Simulation summary

RPBE-D3//r2SCAN+rVV10 predicts that Si(nPr)Cl3 adsorbed on dried amorphous SiO2, with strained, exposed Si and 1.4 free OH per nm² (coverage 0.69 per nm², reacted: split into SiC3H7Cl2 (on O) and Cl (on Si), 1 Si-Cl bond opened) (remark: the same calculation in r2SCAN+rVV10 missed its lab check; one small patch, and a learned potential made the glass; the surface is metastable, as it has a lower form; other products may be lower) has a reactive adsorption energy from the gas (negative if exothermic) of -2.96 eV.
rev-vdW-DF2 gives PH3 adsorbed on bare Ti(0001) (coverage 0.84 per nm², reacted: split into P (on Ti) and 3 × H (on Ti), 3 P-H bonds opened) (remark: the same calculation in r2SCAN+rVV10 missed its lab check; the program warned about an electronic state) a reactive adsorption energy from the gas (negative if exothermic) of -5.71 eV.
rev-vdW-DF2//r2SCAN+rVV10 gives WCl6/anatase-TiO2(101), clean surface (coverage 0.86 per nm², reacted: split into WCl5 (on O and Ti) and Cl (on Ti), 1 W-Cl bond opened) (remark: not checked against measurements; other products may be lower) a reactive adsorption energy from the gas (negative if exothermic) of -1.39 eV.
ωB97M-V//r2SCAN+rVV10 gives AlMe3 adsorbed on Si0.5Ge0.5(100)-(2×1), with one Cl on each dimer atom (coverage 0.82 per nm², reacted: split into AlC2H6Cl (with Cl from the surface, on Cl) and CH3 (on Si), 1 Al-C bond opened) (remark: not checked against measurements; one random arrangement of the alloy; counts from the monomer, though the vapour can be largely dimers; other products may be lower) a reactive adsorption energy from the gas (negative if exothermic) of -1.76 eV.
r2SCAN+rVV10 predicts that the Si2Cl6 + bare TiN(111) (Ti-terminated) system (coverage 1.08 per nm², reacted: split into Si2 (on Ti) and 6 × Cl (on Ti), 6 Si-Cl bonds opened) (remark: this method missed its lab check; the slab's magnetism is unchecked; the slab's magnetism is probably much exaggerated; other products may be lower) has a reactive adsorption energy from the gas (negative if exothermic) of -13.27 eV.
HSE06-D3//r2SCAN+rVV10 predicts that ZrCp(NMe2)3 adsorbed on bare amorphous InGaZnO4 (coverage 0.86 per nm², reacted: split into ZrC9H17N2 (on O and Zn) and C2H6N (on Ga), 1 Zr-N bond opened) (remark: not checked against measurements; one small patch, and a learned potential made the glass; other products may be lower) has a reactive adsorption energy from the gas (negative if exothermic) of -4.13 eV.
rev-vdW-DF2//r2SCAN+rVV10 predicts that adsorbed RuO4 on unpassivated Ge(100) with a p(2×2) buckled-dimer reconstruction (coverage 0.78 per nm², reacted: its Ru on 1 Ge, 3 of its O on 1 Ge, 1 of its O on 2 Ge, inserted into a surface bond, and in the surface 2 Ge-Ge bonds opened) (remark: the same calculation in r2SCAN+rVV10 missed its lab check; other products may be lower) has a reactive adsorption energy from the gas (negative if exothermic) of -2.92 eV.
RPBE-D3//r2SCAN+rVV10 predicts that Sn(NMe2)4 adsorbed on Si(100)-(2×1), with one OH and one H on each dimer, and every OH on the same side of the row (coverage 0.85 per nm², reacted: split into SnC6H19N3 (with H from the surface, on Si) and C2H6N (on Si), 1 Sn-N bond opened) (remark: not checked against measurements; other products may be lower) has a reactive adsorption energy from the gas (negative if exothermic) of -1.26 eV.
rev-vdW-DF2//r2SCAN+rVV10 gives HF/chlorinated m-HfO2(-111) with 2.3 terminal + 6.9 bridging Cl nm⁻² (coverage 0.76 per nm², reacted: split into F (on Hf) and H (on Cl), 1 F-H bond opened) (remark: not checked against measurements; other products may be lower) a reactive adsorption energy from the gas (negative if exothermic) of -0.75 eV.
r2SCAN+rVV10 predicts that adsorbed SiH4 on bare Ir(111) (coverage 0.98 per nm², reacted: split into SiH (on Ir) and 3 × H (on Ir), 3 Si-H bonds opened) (remark: this method missed its lab check) has a reactive adsorption energy from the gas (negative if exothermic) of -3.65 eV.
r2SCAN+rVV10 predicts that Ta(NMe2)5 adsorbed on bare α-Al2O3(0001) (coverage 0.73 per nm², reacted: split into TaC8H24N4 (on Al and O) and C2H6N (on Al), 1 Ta-N bond opened) (remark: not checked against measurements; other products may be lower) has a reactive adsorption energy from the gas (negative if exothermic) of -4.24 eV.
r2SCAN+rVV10 predicts that MeCHO adsorbed on bare Ru(0001) (coverage 0.99 per nm², reacted: split into C2H3O (on Ru) and H (on Ru), 1 C-H bond opened) (remark: this method missed its lab check; other products may be lower) has a reactive adsorption energy from the gas (negative if exothermic) of -1.89 eV.
RPBE-D3//r2SCAN+rVV10 predicts that the Si2Cl6/InP(110) adsorption system with a bare substrate (coverage 0.68 per nm², reacted: split into Si2Cl5 (on P) and Cl (on In), 1 Si-Cl bond opened) (remark: the same calculation in r2SCAN+rVV10 missed its lab check; other products may be lower) has a reactive adsorption energy from the gas (negative if exothermic) of -1.44 eV.
r2SCAN+rVV10 gives adsorbed BCl3 on bare W(110) (coverage 0.88 per nm², reacted: split into BCl (on W) and 2 × Cl (on W), 2 B-Cl bonds opened) (remark: this method missed its lab check; other products may be lower) a reactive adsorption energy from the gas (negative if exothermic) of -4.75 eV.
rev-vdW-DF2//r2SCAN+rVV10 predicts that SiMe3(NMe2) adsorbed on bare β-Si3N4(0001) (coverage 0.67 per nm², reacted: split into SiC4H11N (on N and Si), H (on N) and CH3 (on Si), 1 Si-C and 1 C-H bonds opened) (remark: not checked against measurements; the surface is metastable, as it has a lower form; other products may be lower) has a reactive adsorption energy from the gas (negative if exothermic) of -5.00 eV.
r2SCAN+rVV10 predicts that bare Mo(110) with adsorbed Ru(acac)3 (coverage 0.65 per nm², reacted: split into RuC10H14O4 (on Mo) and C5H7O2 (on Mo), 2 Ru-O bonds opened) (remark: this method missed its lab check; other products may be lower) has a reactive adsorption energy from the gas (negative if exothermic) of -7.21 eV.
r2SCAN+rVV10 predicts that clean beta-phase Ga2O3(010) substrate after AlCl3 adsorption (coverage 0.73 per nm², reacted: split into AlCl2 (on Ga and O) and Cl (on Ga), 1 Al-Cl bond opened) (remark: not checked against measurements; counts from the monomer, though the vapour can be largely dimers; the surface is metastable, as it has a lower form; other products may be lower) has a reactive adsorption energy from the gas (negative if exothermic) of -4.70 eV.
vdW-DF2 gives adsorbed AlCl3 on bare Ni(111) (coverage 1.20 per nm², reacted: split into AlCl2 (on Ni) and Cl (on Ni), 1 Al-Cl bond opened) (remark: the same calculation in r2SCAN+rVV10 missed its lab check; counts from the monomer, though the vapour can be largely dimers; other products may be lower) a reactive adsorption energy from the gas (negative if exothermic) of -1.10 eV.
RPBE-D3//r2SCAN+rVV10 gives AlMe3 adsorbed on GaN(10-10), with one F on each top Ga and one H on each top N (coverage 1.01 per nm², reacted: split into AlC2H6F (with F from the surface, on F) and CH3 (on Ga), 1 Al-C bond opened) (remark: not checked against measurements; counts from the monomer, though the vapour can be largely dimers; other products may be lower) a reactive adsorption energy from the gas (negative if exothermic) of -2.38 eV.
r2SCAN+rVV10 predicts that acetone adsorbed on Co(0001), with a full layer of H in fcc hollows (coverage 1.19 per nm², reacted: C3H7O (with H from the surface, on Co)) (remark: not checked against measurements; other products may be lower) has a reactive adsorption energy from the gas (negative if exothermic) of -1.03 eV.
HSE06-D3//r2SCAN+rVV10 predicts that GaEt3 adsorbed on hydroxylated wurtzite ZnO(0001), with 5.6 bridging OH per nm² (coverage 0.92 per nm², reacted: split into GaC4H10 (on O) and C2H5 (on Zn), 1 Ga-C bond opened) (remark: not checked against measurements; the slab has an unscreened polarization field; other products may be lower) has a reactive adsorption energy from the gas (negative if exothermic) of -2.44 eV.
vdW-DF2 predicts that BuSH adsorbed on bare NiSi(010), in the setting Pnma, whose b is the shortest axis (coverage 0.89 per nm², reacted: split into C4H9S (on Si) and H (on Si), 1 S-H bond opened) (remark: not checked against measurements; the thin slab distorts; the surface is metastable, as it has a lower form; other products may be lower) has a reactive adsorption energy from the gas (negative if exothermic) of -1.69 eV.
ωB97M-V//r2SCAN+rVV10 predicts that HfCp(NMe2)3 adsorbed on hydroxylated monoclinic ZrO2(-111), with 4.5 bridging OH per nm² (coverage 0.75 per nm², reacted: HfC11H24N3 (with H from the surface, on O)) (remark: not checked against measurements; other products may be lower) has a reactive adsorption energy from the gas (negative if exothermic) of -2.03 eV.